Computed values

Ca3Hg2 (space group P4/mbm) | LDA | near-Fermi-level density of states (DOS, window half-width ≈ 0.2 eV): 0.819 states/eV per atom
Ga2B2N3P (space group Pmm2), P = 4 GPa | LDA | near-Fermi-level density of states (DOS, window half-width ≈ 0.2 eV): 0.188 states/eV per atom
WC-type NbN (space group P-6m2) | WC | near-Fermi-level density of states (DOS, window half-width ≈ 0.2 eV): 0.116 states/eV per atom
MgYGa (space group P-62m) | PBEsol (remark: doubtful) | near-Fermi-level density of states (DOS, window half-width ≈ 0.2 eV): 0.202 states/eV per atom
L12 VRh3 | PBEsol | near-Fermi-level density of states (DOS, window half-width ≈ 0.2 eV): 0.586 states/eV per atom | ⟨vF⟩: 4.862 10⁵ m/s
L12 Pd3Au (space group Pm-3m) | r²SCAN | near-Fermi-level density of states (DOS, window half-width ≈ 0.2 eV): 1.111 states/eV per atom | ⟨vF⟩: 3.204 10⁵ m/s
AgGaSSe (space group P3m1) | r2SCAN+D3(BJ)-ATM | near-Fermi-level density of states (DOS, window half-width ≈ 0.2 eV): 0.534 states/eV per atom
B2 TiRh (space group Pm-3m) | vdW-DF-C09 | near-Fermi-level density of states (DOS, window half-width ≈ 0.2 eV): 1.357 states/eV per atom | ⟨vF⟩: 3.568 10⁵ m/s